At the mTASK level, Cs₂Te₅ (C2/m) shows an electron band mass of 0.38 mₑ.